DFT results

Formula  Space group  Case  Functional  Work function Φ [eV]
ordered Ta0.5Nb0.5C  P4/mmm, no. 123  (110) surface, 6.7 Å thick  PBEsol  3.56
Sb  -  slab model of the (0001) surface, thickness ~15 Å, Bi replacing the outermost Sb atoms  PBEsol  3.73
NiAs-type MnSb  P63/mmc  (11-20) surface, 8.2 Å film  PBE  4.32
VSn2S2Se4  C2/m, no. 12  isolated sheet, 1-layer slab  MS2  5.78
intermetallic CoFe2  Cmmm, no. 65  (010) surface, 11.8 Å thick  LDA  5.21
1T-PtSSe  -  isolated sheet, 4 layers thick  r2SCAN  5.79
MnP-type PtGe  -  (001) surface, 6.1 Å thick  optB88-vdW  4.80
Cu2NI  I-4m2, no. 119  (100) surface, 3.5 Å thick  LDA  5.26
ruthenium nickel silicide RuNi2Si6  Immm, no. 71  (001) surface, 11.6 Å thick  r2SCAN  5.11
ordered Sc0.5In0.5N  C2/m, no. 12  (010) surface, 4.8 Å thick  r2SCAN  4.13
beryllium aluminum boride BeAlB  F-43m, no. 216  (110) surface, 8.7 Å thick  PBEsol  4.63
Ga2AsBi  R3m  (11-20) surface, 6.4 Å film  vdW-DF-cx  4.40
NaCl-type CrTe  -  (001) surface, 11.4 Å thick  r²SCAN+rVV10  4.50
intermetallic NbRh  P4/mmm, no. 123  (110) surface, 4.0 Å thick  optB88-vdW  4.38
copper iron chloride CuFeCl4  C2/m, no. 12  isolated sheet, 2 layers thick  LDA  6.44
zirconium titanium nitride ZrTi2N3  P-3m1, no. 164  (10-10) surface, 10.6 Å thick  PBEsol  4.01